GGA-PBE run on Hg3Zn2Se2Te3 (space group R3m, rhombohedral) finished: enthalpy of formation = -0.30 eV atom⁻¹